| compound | space group | case | functional | lowest zone-center optical phonon frequency (negative if imaginary) [cm-1] |
|---|---|---|---|---|
| TaMo$_{4}$ | #87 | +3.6% isotropic strain within the (001) plane | CHGNet 0.3.0 (machine-learned potential) | 59.57 |
| ordered Hf$_{2}$In$_{0.5}$Ga$_{0.5}$ | #12 | lattice fixed to that of Ti$_{4}$InGa | MACE-MPA-0 (machine-learned potential) | 55.41 |
| YPdAs | F-43m | on the lattice of YPdSb | PET-MAD-S 1.6+D3(BJ) (machine-learned potential) | 115.9 |
| MgLi$_{2}$SiSe$_{4}$ | #31 | - | PET-MAD-S 1.6 (machine-learned potential) | 49.86 |